- Li4Mo7O32OsPr4 (P1): r²SCANh (remark: 4f moments left out; the magnetic order is undecided) largest atomic moment 0.73 μB, magnetisation 0.04 T
- ClGaNiS2 (R3m): r²SCAN+rVV10 (remark: the magnetic order is undecided) largest atomic moment 1.50 μB, magnetisation 0.00 T, lead of parallel spins over the best other order 0.0 meV per magnetic atom